## IrSb3S6 [P21/m]
r2SCAN+rVV10 results
nearest neighbours (Ir–S): 2.36 Å
nearest neighbours (Sb–S): 2.46 Å

## orthorhombic Fe3Rh4Al [Pmmm]
DFT-r2SCAN results
nearest neighbours (Fe–Rh): 2.58 Å
nearest neighbours (Rh–Al): 2.58 Å

## monoclinic Lu2O3 [C2/m]
DFT-r2SCAN results
nearest neighbours (Lu–O): 2.14 Å

## cubic SrCaAuP [F-43m]
DFT-r2SCAN results
nearest neighbours (Ca–Au): 3.17 Å
nearest neighbours (Sr–Au): 3.17 Å
nearest neighbours (Sr–P): 3.17 Å

## InCrCl3 [Pm-3m]
r2SCAN+U results
nearest neighbours (Cr–Cl): 2.48 Å
nearest neighbours (In–Cl): 3.50 Å

## Cu2Cr3NbS8 [Pmna]
DFT-r2SCAN results
nearest neighbours (Cu–S): 2.24 Å
nearest neighbours (Cr–S): 2.39 Å
nearest neighbours (Nb–S): 2.46 Å

## rhombohedral CsNpCl6 [R-3m]
r2SCAN+rVV10 results
nearest neighbours (Np–Cl): 2.51 Å
nearest neighbours (Cs–Cl): 3.88 Å

## trigonal Rb6OTe2 [P-3m1]
r2SCAN+rVV10 results
nearest neighbours (Rb–O): 2.71 Å
nearest neighbours (Rb–Te): 3.72 Å